We ran r²SCAN+rVV10 on an NbOI2-type monolayer of TiOF2 (in a form with the cell's two metals shifted opposite ways, on the polar form's lattice) (remark: not checked against measurements; the polar form is unstable) and found that its energy relative to the polar phase is -40.95 meV per 8-atom cell. We ran r²SCAN+rVV10 on an NbOI2-type monolayer of TaOBrI (Br and I on alternate bridges, with the metals paired across Br) (in a form with no polar shift, on its own relaxed lattice) (remark: not checked against measurements; it has no polar well) and found that its energy relative to the polar phase is 0.0 meV per 8-atom cell. When the NbOI2 monolayer (NbOI2 structure type) (at +4% strain along the metal-oxygen chain axis with the other axis held, in a form with no polar shift, on the polar form's lattice) is calculated with GGA-PBEsol (remark: not checked against measurements), the energy relative to the polar phase is 221.23 meV per 8-atom cell. When the NbOI2-type NbOClI monolayer with Cl-bridged metal dimers (Cl and I alternating on the bridges) (with no polar displacement, on the polar form's lattice) is calculated with r²SCAN (remark: not checked against measurements), the energy relative to the polar phase is 41.70 meV per 8-atom cell. We ran LDA on a single TaOBr2 sheet adopting the NbOI2 crystal structure (with no polar displacement, on the polar form's lattice) (remark: not checked against measurements; it has no polar well) and found that its energy relative to the polar phase is 0.0 meV per 8-atom cell.